An arsenic-for-nitrogen substitution in c-BN (neutral) was studied in r2SCAN meta-GGA, where its As displacement from the ideal lattice site equals 0.00 Å.
As on In's site in wurtzite InN (P63mc) (charge +2) was studied in r2SCAN meta-GGA, where its As displacement from the ideal lattice site equals 0.01 Å.
Within r2SCAN meta-GGA, an arsenic-for-nitrogen substitution in β-N4Si3 (P63/m) (6h N site, charge +2, As relaxed off the site, like an interstitial beside a vacancy) is found to have an As displacement from the ideal lattice site of 1.23 Å.